Computed values

monoclinic SiGe (space group C2/m); PBEsol; minimum interatomic distance excluding H atoms: 2.347 angstrom
monoclinic SiSn (space group C2); HSE06; minimum interatomic distance excluding H atoms: 2.388 angstrom
monoclinic SnGe2 (space group C2/m); r²SCAN; minimum interatomic distance excluding H atoms: 2.465 angstrom
monoclinic SnSi2Ge3 (space group C2/m); r²SCAN; minimum interatomic distance excluding H atoms: 2.356 angstrom
monoclinic Ge5Si (space group P21/m); HSE06; minimum interatomic distance excluding H atoms: 2.403 angstrom
monoclinic Ge2Si (space group P21); HSE06; minimum interatomic distance excluding H atoms: 2.372 angstrom
monoclinic Sn2GeSi2 (space group C2/m); PBEsol; minimum interatomic distance excluding H atoms: 2.355 angstrom
monoclinic Ge4Si (space group C2/m); r²SCAN; minimum interatomic distance excluding H atoms: 2.358 angstrom